Within r²SCAN, VPd₆Se₂S₆ (space group R3, #146) is found to have a modulus of rigidity of 25 GPa and an elastic modulus of 67 GPa.